Simulation summary

* thermal atomic layer deposition of Co on Co(0001) using bis(ethylcyclopentadienyl)cobalt followed by H₂O, doses: 10 Pa for 2 s then 100 Pa for 10 s, with 5 s purges: a mean-field microkinetic model on rev-vdW-DF2 (worse than guessing on published processes) (remark: this model missed its lab check; may miss an oxide, with no Hubbard U; the model has no sink for the precursor's carbon, so any that stays limits growth; saturation is unsure, as dense layers rebuild the surface; rests on which adsorbates are assumed to crowd each other; the precursor may go on decomposing, so the real window may end far lower; the film may be impure; near this end, the cycles swing, perhaps falsely, and their mean is taken) ALD window start temperature (temperature scan 50 to 400 °C) 250 °C
* thermal ALD of molybdenum films on Mo(321) from Mo(C₆H₆)₂, with O₃ as the second reactant, doses: 10 Pa for 2 s then 100 Pa for 10 s, with 5 s purges: a mean-field microkinetic model on r2SCAN+rVV10//rev-vdW-DF2 (worse than guessing on published processes) (remark: this model missed its lab check; the growth of metal is probably false, as such processes give oxides; every site acts as a step edge in the model; the precursor already loosens a ligand as it lands; the model has no sink for the precursor's carbon, so any that stays limits growth; saturation is unsure, as dense layers rebuild the surface; near this end, the lack of growth may be false, as a ligand can't leave in the model) ALD window start temperature (temperature scan 50 to 400 °C) 400 °C